Simulation summary

Cd₃Zn₂SSe₄ in R3m, no. 160
functional: PBEsol
volume: 25.1 Å³ per atom

AuAlTe₂ (gold aluminum telluride) in I4̄2d, no. 122
functional: r2SCAN
bulk modulus: 56 GPa